Within a mean-field microkinetic model on r2SCAN+rVV10//rev-vdW-DF2 (worse than guessing on published processes), thermal ALD of Mo on Mo(110) from Mo((CH3)3CN)2(N(CH3)2)2, then (CH3)3CNH2 (doses: 10 Pa for 2 s then 100 Pa for 10 s, with 5 s purges) (remark: this model missed its lab check; the model has no sink for the precursor's carbon, so any that stays limits growth; saturation is unsure, as dense layers rebuild the surface; no growth of Mo, with solid MoC favoured; that may be false, as this functional puts deposition too far uphill) is found to have a net Mo gain per ALD cycle at a substrate temperature of 300 °C of 0.00 atoms/nm² and a net Mo gain per ALD cycle at a substrate temperature of 400 °C of 0.00 atoms/nm².